Within DFT (r2SCAN), Na₄LaCe₃S₈ (R3̄m) is found to have a nearest neighbours (Ce–S) of 2.87 Å, a nearest neighbours (La–S) of 2.89 Å and a nearest neighbours (Na–S) of 2.97 Å.
LaPd₂BiAs (P4/nmm) was studied in DFT (r2SCAN), where its nearest neighbours (Pd–As) equals 2.53 Å, its nearest neighbours (Pd–Bi) equals 2.72 Å and its nearest neighbours (La–As) equals 3.32 Å.
Within DFT (r2SCAN), Ba3Pu2MoO9 (P2/m) is found to have a nearest neighbours (Mo–O) of 1.95 Å, a nearest neighbours (Pu–O) of 2.18 Å and a nearest neighbours (Ba–O) of 2.89 Å.
Within DFT (r2SCAN), RaTa2V2O11 (R-3m) is found to have a nearest neighbours (V–O) of 1.65 Å, a nearest neighbours (Ta–O) of 1.90 Å and a nearest neighbours (Ra–O) of 2.92 Å.
Within DFT (r2SCAN), YMg₃Ru (P2₁/m) is found to have a nearest neighbours (Mg–Ru) of 2.71 Å and a nearest neighbours (Y–Ru) of 2.72 Å.
Rb2NbI2Cl4 (Fmmm) was studied in r²SCAN+rVV10, where its nearest neighbours (Nb–Cl) equals 2.37 Å, its nearest neighbours (Nb–I) equals 2.83 Å and its nearest neighbours (Rb–Cl) equals 3.69 Å.
Ag₂PbGaF₈ (P2/m) was studied in DFT (r2SCAN), where its nearest neighbours (Ga–F) equals 1.90 Å, its nearest neighbours (Ag–F) equals 2.24 Å and its nearest neighbours (Pb–F) equals 2.45 Å.
Within DFT (r2SCAN), Ni₃CuO (Pm3̄m) is found to have a nearest neighbours (Ni–O) of 1.87 Å and a nearest neighbours (Ni–Cu) of 2.65 Å.
Within DFT (r2SCAN), TiFeGa₂ (P4/mmm) is found to have a nearest neighbours (Ga–Ga) of 2.72 Å and a nearest neighbours (Ti–Fe) of 2.72 Å.
La₂CuN (Cmcm) was studied in DFT (r2SCAN), where its nearest neighbours (Cu–Cu) equals 2.45 Å and its nearest neighbours (La–N) equals 2.45 Å.
Within r²SCAN+rVV10, AgInI4 (I-4) is found to have a nearest neighbours (In–I) of 2.74 Å and a nearest neighbours (Ag–I) of 2.82 Å.
Y₄Co₂Cu (Cm) was studied in DFT (r2SCAN), where its nearest neighbours (Co–Co) equals 2.26 Å, its nearest neighbours (Co–Cu) equals 2.49 Å, its nearest neighbours (Y–Co) equals 2.69 Å and its nearest neighbours (Y–Cu) equals 2.85 Å.
GdCrS₃ (Pnma) was studied in DFT (r2SCAN), where its nearest neighbours (Cr–S) equals 2.36 Å and its nearest neighbours (Gd–S) equals 2.88 Å.
Rh₂CuSn₂ (Pmma) was studied in DFT (r2SCAN), where its nearest neighbours (Rh–Sn) equals 2.59 Å and its nearest neighbours (Rh–Cu) equals 2.72 Å.
Within DFT (r2SCAN), VRhGa (P6₃/mmc) is found to have a nearest neighbours (Rh–Ga) of 2.51 Å and a nearest neighbours (V–V) of 2.53 Å.
FrCuF₅ (Immm) was studied in DFT (r2SCAN), where its nearest neighbours (Cu–F) equals 1.76 Å and its nearest neighbours (Fr–F) equals 3.25 Å.